DFT results

Li2SrI4 in C2/m, on the lattice of Li2CaI4 by PET-OMat-S (machine-learned potential) (remark: without LO-TO splitting) → highest zone-center phonon frequency 319 cm-1
rock-salt SnSe in Fm-3m, -4.5% uniaxial strain along [111] by optPBE-vdW → energy relative to the unstrained cell 8.342 meV/atom, uniaxial stress, positive in tension -1.974 GPa
InGa3Te2Se2 in R3m, +1% biaxial strain in the (0001) plane by HSE06+D3(BJ) (remark: without LO-TO splitting) → highest zone-center phonon frequency 297 cm-1
ordered PbMgS1.5Se0.5 in R-3m by PET-OMAD-S (machine-learned potential) → volume 22.0 Å³/atom
intermetallic Ag2CuAl3 in P-3m1 by DFT-PBEsol (remark: doubtful: the cell is unstable against strain in DFT) → elastic constant C11 101.3 GPa, elastic constant C12 117.5 GPa, elastic constant C13 95.37 GPa, elastic constant C33 121.6 GPa, elastic constant C44 -20.03 GPa
Ca2CuSi (calcium copper silicide) in Amm2 by LAK → formation energy -0.28 eV/atom
PbAgSeF in P4/nmm by DFT-HSE06 → calculated band gap 1.99 eV
ordered SrS0.2Se0.8 in I4/mmm, pressure: 3 GPa by DFT-r2SCAN → change in volume -5.579 %
MgGa2Ge in P4/mmm by DFT-r2SCAN (remark: doubtful: it relaxed to a cell whose proportions differ from the given one's by over 8%) → lowest optical phonon at the zone centre (negative if imaginary) -82.55 cm⁻¹
LuInV2O8 (lutetium indium vanadium oxide) in I-4m2 by r²SCAN+rVV10 → formation energy -2.77 eV/atom
CdSnS2 (cadmium tin sulfide) in P4/mmm by PET-OMAD-S (machine-learned potential) → lowest optical phonon at the zone centre (negative if imaginary) 51.93 cm⁻¹
intermetallic Ba2SrCd2 in P-3m1, constrained to the Ba2SrIn2 lattice by AM05 → density of states within about 0.2 eV of the Fermi level 1.214 states/eV per atom
intermetallic Au5Ag in P-62m by EAM (force field) (remark: without LO-TO splitting) → highest zone-center phonon frequency 139 cm-1
intermetallic CuAu2PdIn in P3m1 by SevenNet-0 (machine-learned potential) → lowest optical phonon at the zone centre (negative if imaginary) 24.66 cm⁻¹
intermetallic Ti3Co in P6_3/mmc, constrained to the Ti3Ga lattice by optB88-vdW → density of states within about 0.2 eV of the Fermi level 1.839 states/eV per atom
CrBiScCuO6 in Cm by LDA+U → net magnetic moment 0.30 μB/atom